| compound | space group | system | theory | remark | surface energy γ [J m-2] |
|---|---|---|---|---|---|
| Ti6CoS2 | P-62m | (10-10) surface, 11.6 Å film | MACE-MPA-0 (machine-learned potential) | - | 1.26 |
| hexagonal InSn(11-20) surface | P-6m2 | 9.7 Å thin film | PET-MAD-S 1.6 (machine-learned potential) | - | 0.34 |
| Zr2N2O | C2/m | (010) surface, 8.5 Å film | r2SCAN+D3(BJ)-ATM | - | 1.43 |
| orthorhombic BaCaZnBi2(100) surface | Cmc21 | 4.8 Å thin film | vdW-DF3-opt1 | doubtful: it includes the strain energy of another functional's geometry | 0.68 |
| rhombohedral YZnAsO(11-20) surface | R-3m | 7.8 Å thin film | HSE06 | - | 0.79 |
| orthorhombic Mg2Si (dimagnesium silicide) | Pnma | (010) face, 4.2 Å thin film | r2SCAN | - | 0.80 |
| ZrAuGa | Pnma | (010) surface, 8.0 Å film | WC | doubtful: it includes the strain energy of another functional's geometry | 1.98 |
| orthorhombic In2Ga3As2Sb3(010) surface | Imm2 | 8.6 Å thin film | PBEsol | - | 0.52 |
| monoclinic Sc2Te3 (scandium sesquitelluride) | C2/c | (010) face, 12.2 Å thin film | HSE06 | - | 0.30 |
| hexagonal Ti4SnBiN2(11-20) surface | P-6m2 | 8.0 Å thin film | LDA | doubtful: it includes the strain energy of another functional's geometry | 1.67 |
| Fe4PdNi5 | Pmmm | (110) surface, 6.1 Å film | r2SCAN | doubtful: it includes the strain energy of another functional's geometry | 2.11 |
| cubic V2CrMn(110) surface | Fm-3m | 4.0 Å thin film | PET-OMat-S (machine-learned potential) | - | 2.84 |
| orthorhombic K2Pd2CoS4(110) surface | Fmmm | 5.3 Å thin film | MACE-MPA-0 (machine-learned potential) | - | 0.62 |
| orthorhombic Co2PtNi3(010) surface | Amm2 | 3.9 Å thin film | optPBE-vdW | doubtful: it includes the strain energy of another functional's geometry | 2.26 |
| Ti5ZnGa2 | I4/mmm | (100) surface, 9.9 Å film | LDA | doubtful: it includes the strain energy of another functional's geometry | 2.14 |
| monoclinic Ni8Ga2Sb(001) surface | C2/m | 16.4 Å thin film | HSE06 | doubtful: it includes the strain energy of another functional's geometry | 1.95 |
| NaIrS2 | P-3m1 | (10-10) surface, 6.3 Å film | SCAN | doubtful: it includes the strain energy of another functional's geometry | 0.92 |
| rhombohedral VTa2NbC4(11-20) surface | R3m | 6.2 Å thin film | r2SCAN+SOC | doubtful: it includes the strain energy of another functional's geometry | 3.29 |
| rhombohedral Sr2PdAl(11-20) surface | R3m | 4.4 Å thin film | HSE06 | doubtful: it includes the strain energy of another functional's geometry | 0.57 |
| hexagonal SrLa2Cu6(10-10) surface | P6/mmm | 19.1 Å thin film | r2SCAN | - | 1.20 |
| rhombohedral CuInO3(11-20) surface | R3m | 5.1 Å thin film | r2SCAN | doubtful: the reference from which the result counts may be unsound | 1.18 |
| VIr3 | P63/mmc | (0001) surface, 8.6 Å film | MACE-MPA-0 (machine-learned potential) | - | 2.51 |
| tetragonal V4Ru4Ir5(100) surface | I4/m | 9.7 Å thin film | r2SCAN | - | 3.31 |
| monoclinic Y2Mo2Ge2C(100) surface | C2/m | 13.7 Å thin film | MACE-MPA-0 (machine-learned potential) | - | 2.34 |
| rhombohedral Co2CuSn4(10-11) surface | R-3m | 10.5 Å thin film | vdW-DF3-opt1 | doubtful: it includes the strain energy of another functional's geometry | 1.15 |
| orthorhombic WNiSi(001) surface | Pnma | 10.4 Å thin film | BEEF-vdW | doubtful: it includes the strain energy of another functional's geometry | 2.68 |
| cubic dimagnesium germanide(111) surface | - | 11.0 Å thin film | PET-OMat-S (machine-learned potential) | - | 0.56 |
| tetragonal Ti3RhZn2(110) surface | P4mm | 8.8 Å thin film | HSE06 | doubtful: it includes the strain energy of another functional's geometry | 1.96 |
| trigonal Ge3Si2C(11-20) surface | P3m1 | 5.6 Å thin film | HSE06 | doubtful: it includes the strain energy of another functional's geometry | 0.83 |
| orthorhombic HgGeSe(110) surface | Pmn21 | 13.3 Å thin film | r2SCAN | doubtful: it includes the strain energy of another functional's geometry | 0.20 |
| tetragonal PrZnSbO(101) surface | P4/nmm | 7.5 Å thin film | PET-OMat-S (machine-learned potential) | - | 0.58 |
| tetragonal Ba4LaO5(100) surface | I4 | 17.1 Å thin film | r2SCAN | - | 0.54 |